First-principles data

| crystal | space group | functional | result |
|---|---|---|---|
| rhombohedral W₂CO₂ | R3̄m | DFT (r2SCAN) | density ρ 12.07 g cm⁻³; decomposition energy ΔEd (compound minus competing phases) 161 meV/atom; energy of cohesion 7.02 eV/atom; DOS at EF 0.05 per eV per atom |
| rhombohedral Ba₂CaC₆O₆N₆ | R3̄ | DFT (r2SCAN) | density ρ 3.63 g cm⁻³; decomposition energy ΔEd (compound minus competing phases) -16 meV/atom; energy of cohesion 6.03 eV/atom |
| 5 micron film of 2H-AlP with a doping level of 1e17/cm³ | - | DFT-PBEsol | ΔE vs. binaries 1.8 meV/atom |
| IrGe | Pnma | DFT (r2SCAN) | density ρ 14.08 g cm⁻³; decomposition energy ΔEd (compound minus competing phases) -15 meV/atom; energy of cohesion 5.84 eV/atom; DOS at EF 0.51 per eV per atom |